At the HSE06 hybrid DFT level, a slab cut parallel to the (11-20) plane of AgCu2 (~8 Å slab cut parallel to {211} of the cubic parent structure, with Rh occupying the outermost Ag sites) (remark: doubtful) shows an electronic DOS in a window of about ±0.2 eV centered on the Fermi energy of 0.274 states/eV per atom.
According to r2SCAN+D3(BJ)-ATM, Mo2C (space group P-31m) has an electronic DOS in a window of about ±0.4 eV centered on the Fermi energy of 0.655 states/eV per atom.